DFT results

| compound | space group | case | method | remark | defect formation enthalpy ΔH_f [eV] |
|---|---|---|---|---|---|
| ordered Ga0.25Al0.75P0.75As0.25 | Cm | neutral missing Al atom (next to 1 As and 3 P), 32-atom simulation cell, with respect to the elemental phases | r2SCAN+rVV10 | - | 5.50 |
| Na3NbSe4 | I-43m | neutral missing Se atom, 32-atom simulation cell, with respect to the elemental phases | PBEsol | - | 3.42 |
| Zn3SSeTe | Pm | neutral Se vacancy (site 1 of 2), 24-atom cell, from the pure elements | PBEsol | - | 3.29 |
| Nb2W4Mo3 | P-3m1 | neutral Nb-on-Mo antisite defect (next to 8 W), 36-atom simulation cell, with respect to the elemental phases | r2SCAN | - | -0.10 |
| Sc4In3N7 | Immm | neutral missing Sc atom (site 2 of 2), 28-atom simulation cell, with respect to the elemental phases | r2SCAN+rVV10 | - | 9.82 |
| ordered Sn0.5GeSi1.5N4 | Imm2 | neutral missing N atom (next to 1 Ge and 3 Si), 28-atom simulation cell, with respect to the elemental phases | PET-OMat-S+D3(BJ) (machine-learned potential) | - | 3.66 |
| ordered Ba0.75Ca0.25Se | P4/mmm | neutral missing Ba atom (site 1 of 2), 32-atom simulation cell, with respect to the elemental phases | r2SCAN | - | 7.24 |
| ordered In0.75Al0.25P0.625As0.375 | P1 | neutral missing As atom (next to 1 Al and 3 In), 32-atom simulation cell, with respect to the elemental phases | PBEsol | - | 2.69 |
| Y2AgGa9 | P4/mmm | neutral H interstitial defect, 24-atom simulation cell, with respect to the elemental phases | HSE06 | doubtful: it includes the strain energy of another functional's geometry | 0.59 |
| In2GaTe2Se | I4mm | neutral missing Te atom (next to 1 Ga and 5 In), 30-atom simulation cell, with respect to the elemental phases | r2SCAN | - | 1.13 |
| ordered Ga0.875Al0.125As0.25Sb0.75 | Pm | neutral missing Sb atom (site 5 of 6), 32-atom simulation cell, with respect to the elemental phases | vdW-DF-cx | doubtful: it includes the strain energy of another functional's geometry | 2.19 |
| ordered K2CuAs0.5Sb0.5 | Amm2 | neutral K interstitial, 32-atom simulation cell, with respect to the elemental phases | r2SCAN+D3(BJ)-ATM | doubtful: it includes the strain energy of another functional's geometry | 1.71 |
| TiPd3 | I4/mmm | neutral missing Pd atom (site 2 of 2), 32-atom supercell, Pd-rich conditions | MACE-MPA-0 (machine-learned potential) | - | 1.94 |
| NbReS2Te2 | Imm2 | neutral missing S atom (next to 2 Nb and 1 Re), 36-atom simulation cell, with respect to the elemental phases | r2SCAN+SOC | doubtful: it includes the strain energy of another functional's geometry | 3.61 |
| SrSbAsO6 | P312 | neutral As interstitial, 27-atom cell, from the pure elements | MACE-MPA-0 (machine-learned potential) | doubtful | 4.27 |
| NiSO4 | Cmcm | neutral S vacancy, 48-atom cell, from the pure elements | r2SCAN | not the ground state | 8.90 |
| In6GaNAs6 | P1 | neutral As-on-In antisite defect (site 3 of 6), 42-atom simulation cell, with respect to the elemental phases | TM | doubtful: it includes the strain energy of another functional's geometry | 1.60 |
| Ti2CoNi2Si4 | P-3m1 | neutral Si-on-Ni antisite defect, 36-atom simulation cell, with respect to the elemental phases | r2SCAN-L | doubtful: it includes the strain energy of another functional's geometry | 2.00 |
| ordered NbAs0.5P0.5 | Cm | neutral missing P atom (site 2 of 2), 24-atom simulation cell, with respect to the elemental phases | SevenNet-0 (machine-learned potential) | - | 3.09 |
| Pd11Au4In9 | Cmmm | neutral Au interstitial, 48-atom simulation cell, with respect to the elemental phases | r2SCAN | - | 1.62 |
| ordered W0.5Mo0.5S1.5Te0.5 | Pm | neutral Te-on-Mo antisite defect (next to 5 S and 1 Te), 24-atom simulation cell, with respect to the elemental phases | PET-OMat-S (machine-learned potential) | doubtful: it includes the strain energy of another functional's geometry | 5.89 |
| Y2Pt3CuGe4 | P-4m2 | neutral Y vacancy, 30-atom cell, from the pure elements | r2SCAN | - | 4.35 |
| Zr3Co2In3 | P31m | neutral In interstitial, 24-atom simulation cell, with respect to the elemental phases | HSE06 | doubtful: it includes the strain energy of another functional's geometry | 2.92 |
| Ru2Cu7Al3 | P3m1 | neutral Al-on-Ru antisite defect (next to 4 Al, 9 Cu and 1 Ru), 36-atom simulation cell, with respect to the elemental phases | PET-OMat-S (machine-learned potential) | - | -1.28 |
| Pt3Te8 | R-3 | neutral missing Pt atom, 33-atom supercell, Te-rich conditions | optB88-vdW | doubtful: it includes the strain energy of another functional's geometry | 0.26 |
| Mg3RhAl3Si2 | P31m | neutral B interstitial defect, 54-atom simulation cell, with respect to the elemental phases | BEEF-vdW | doubtful: it includes the strain energy of another functional's geometry | 0.98 |
| Li4SrBi2 | R-3m | neutral missing Bi atom, 49-atom simulation cell, with respect to the elemental phases | LDA | doubtful: it includes the strain energy of another functional's geometry | 3.17 |
| Sc4PdGa3 | Pmm2 | neutral missing Pd atom, 32-atom simulation cell, with respect to the elemental phases | r2SCAN-L | doubtful: it includes the strain energy of another functional's geometry | 2.44 |
| ordered GaP0.25As0.25Sb0.5 | Pmm2 | neutral Ga-on-P antisite defect, 32-atom simulation cell, with respect to the elemental phases | PBEsol | - | 1.32 |
| RuNi3Si4 | R3 | neutral O interstitial, 32-atom cell, from the pure elements | r2SCAN | - | -0.66 |
| ordered Hf0.5Ti0.5NiSi | Pmn21 | neutral missing Ni atom (12-fold site), 24-atom simulation cell, with respect to the elemental phases | r2SCAN | - | 2.38 |
| ordered Sr0.5Ca0.5TiO3 | I-42m | neutral missing Ti atom, 40-atom simulation cell, with respect to the elemental phases | LDA | doubtful: it includes the strain energy of another functional's geometry | 16.18 |